Calculated properties

Formula & Case & Functional & Remark & log10 of the equilibrium site occupancy (fraction of sites) by the intact molecule at 250 °C, neglecting reactions \\
\hline
amorphous SiO2 with 4.1 OH per nm² & (cyclopentadienyl)indium adsorbed on a full inhibitor layer of (dimethylamino)trimethylsilane (bound by SiMe3(NMe2) + H* → SiC3H9* + C2H7N; 2.8 per nm²), less one molecule per cell,, 1.45 nm² cell, gas at 10 Pa & transition-state theory on r2SCAN+rVV10 & not checked against measurements; one patch of a glass that a learned potential made; the slab has a lower form; with estimated vibrations & -7.4 \\